First-principles data

N on O's site in amorphous InGaZnO4 of low density (4.75 g/cm³), at an O site originally bonded to Ga at 1.82 Å, In at 2.07 Å, In at 2.17 Å, Fermi level at the conduction band minimum, against ½N2 and ½O2
functional: hybrid DFT (HSE06)
remark: a learned potential made the glass; not checked against measurements, and a related check on crystals missed; one site in one model
defect formation energy E^f[X^q] for q = +1: 6.35 eV
defect formation energy E^f[X^q] for q = -1: 4.27 eV